Computed values

formula  symmetry  system  method  remark  result  experiment
Cu₂₄AsP₇Se₁₆S₁₆  Cm  -  r2SCANh  -  net spin moment 0.00 μ_B/atom  -
GeAs4Te7  P-3m1  Ag on As's site  the study of a defect (r2SCAN+rVV10, against HSE06's band edges)  -  formation energy of the defect with the Fermi level at mid-gap, under growth conditions that favour it -0.34 eV  -
Cu2ZnIn2S5  Cm  Sb on S's site  r2SCAN, against HSE06's band edges  -  deepest defect level measured from the nearest band edge 0.49 eV  -
GaCrTe3  R-3  -  r2SCAN+rVV10  the magnetic order is undecided  net spin moment 0.60 μ_B/atom  -
Ti₃S  Cmcm  -  DFT-r2SCAN  -  calculated band gap 0.00 eV  Ti3S (phase not stated): band gap = 0 eV (metallic, no gap)
(101̄) InRe₄C₁₄O₁₄I₃ surface  C2/c  -  r2SCAN+rVV10  -  surface energy γ 0.10 J/m²  -
Cs2GeTe4  Pnma  -  r2SCAN+rVV10  -  elastic shear modulus 10 GPa; modulus of elasticity in tension 26 GPa  -
Ti₂PdN  P6₃/mmc  -  DFT-r2SCAN  -  calculated band gap 0.00 eV  -
La₂OSe₂  P2₁/c  -  DFT-HSE06  -  calculated band gap 2.98 eV  -
Ti₁₆Ge₄CN₇  Pm  ISPIN = 1  DFT-r2SCAN  -  formation energy from the elements -1.35 eV atom⁻¹  -
Y₄PtS₂  Cmcm  -  r2SCAN+rVV10  the magnetic order is undecided  net spin moment 0.06 μ_B/atom  -
CaMg7Ni16O32  I-42m  -  r2SCAN+U  -  formation energy from the elements -1.56 eV atom⁻¹  -